First-principles data

When Ag4In4TeSe7 (P1) is calculated with LDA (remark: doubtful: it includes the strain energy of another functional's geometry), the ΔH_mix relative to AgInTe₂ (P21) and AgInSe₂ (P21) is 1.871 meV/atom.
When ordered AgInTe₁.₇₅Se₀.₂₅ (P1) is calculated with PBEsol, the ΔH_mix relative to AgInTe₂ (P21) and AgInSe₂ (P21) is 2.631 meV/atom.